Formula; Space group; Case; Theory; Γ_4ph/Γ_total of heat-carrying modes (200 K, BTE, HSE06) [%]; Phonon mean free path at which the normalized cumulative κL reaches 0.5 (BTE with HSE06, T = 200 K) [nm]
α-CuMoO4; P-1; temperature: 200; HSE; 20.6; 22.5